Calculated properties

band alignment (HSE06, as a correction to r2SCAN) gives the (10-2) surface of U2V2O11 [P21/c] (remark: about 1.0 eV less on a face of like energy) a ΔE$_{c}$ relative to GaN (HSE06) of -1.04 eV and a limiting band-offset barrier for carriers from GaN at the most stable face (HSE06) of -1.04 eV.

band alignment (HSE06, as a correction to r2SCAN) gives the magnesium aluminium oxide spinel (100) surface a ΔE$_{c}$ relative to GaN (HSE06) of 3.00 eV, a HSE06 hole injection barrier from GaN of 1.01 eV and a limiting band-offset barrier for carriers from GaN at the most stable face (HSE06) of 1.01 eV.